Computed values

Formula  Space group  Theory  Result
Bi4CuTe7  P-3m1  r2SCAN+rVV10  formation enthalpy -0.18 eV/atom
ScNi3Si2  P6/mmm  r2SCAN meta-GGA  g(E_F) 0.58 per eV per atom